Simulation summary

With r2SCAN+rVV10, we obtain for AcTh2H6 (I4/mmm) a formation energy of -0.62 eV per atom. When CrO2 (P42/mnm) is measured, the formation enthalpy is -598 kJ/mol, or -2.066 eV/atom (298 K). With DFT-r2SCAN, we obtain for CrO2 (I4/m) a formation energy of -2.10 eV per atom.